Computed values

VW₄C₅ [R-3m]; r2SCAN; theoretical density: 13.97 g/cm^3; energy above the convex hull of competing phases: 80 meV per atom; cohesive energy per atom: 7.64 eV/atom; density of states at the Fermi level: 0.29 per eV per atom
BaTcSi [P4/nmm]; PBE; theoretical density: 4.86 g/cm^3; energy above the convex hull of competing phases: 45 meV per atom; cohesive energy per atom: 4.75 eV/atom; density of states at the Fermi level: 1.29 per eV per atom